Q: What does r2SCAN+rVV10 with HSE06 band edges give for Fd-3m Ge(100) on P42/nmc ZrO2(001)?
A: The valence offset (film less substrate) is 4.58 eV and the conduction offset (film less substrate) is -0.44 eV.
In the lab, the interface of Ge with ZrO2 shows a valence band offset of 3.36 eV (Ge's edge is the higher, film, X-ray photoemission spectroscopy) and a conduction band offset of 1.79 eV (ZrO2's edge is the higher, PLD film, XPS).

Q: What does r2SCAN+rVV10 with HSE06 band edges give for CaMg2As2(0001) (P-3m1) grown on GaSb(111)A (F-43m)?
A: The valence offset (film less substrate) is -0.75 eV and the conduction offset (film less substrate) is 0.48 eV.

Q: What does r2SCAN+rVV10 with HSE06 band edges give for ZnSnP2(100) (I-42d) grown on GaAs(100) (F-43m), fit 2 (remark: not checked against measurements)?
A: The valence offset (film less substrate) is -0.35 eV and the conduction offset (film less substrate) is 0.06 eV.
When the interface of GaAs with ZnSnP2 is measured, the valence band offset is 0.13 eV (GaAs's edge is the higher) and the conduction band offset is 0.03 eV (in size, staggered gaps).

Task: estimate the r2SCAN+rVV10 with HSE06 band edges result for MgSe(100) (Fm-3m) grown on ZnO(11-20) (P6_3mc).
Answer: valence offset (film less substrate) 1.28 eV and conduction offset (film less substrate) 1.29 eV

Task: estimate the r2SCAN+rVV10 with HSE06 band edges result for F-43m AgI(110) on I4mm BaSrTi2O6(100) [perovskite (110)].
Answer: valence offset (film less substrate) 1.58 eV and conduction offset (film less substrate) 0.55 eV

Task: estimate the r2SCAN+rVV10 with HSE06 band edges result for InGaN2(110) (Pmc2_1) [wurtzite (10-10)] grown on TaVO5(100) (Pnma).
Answer: valence offset (film less substrate) 2.66 eV and conduction offset (film less substrate) 0.76 eV

Q: What does r2SCAN+rVV10 with HSE06 band edges give for Tl2PtCl6(111) (Fm-3m) grown on Rb2TeCl6(111) (Fm-3m)?
A: The valence offset (film less substrate) is -0.65 eV and the conduction offset (film less substrate) is -1.16 eV.

Task: estimate the r2SCAN+rVV10 with HSE06 band edges result for AlInP2(112) (P-4m2) [zincblende (110)] grown on ZnO(11-20) (P6_3mc).
Answer: valence offset (film less substrate) 1.54 eV and conduction offset (film less substrate) 1.21 eV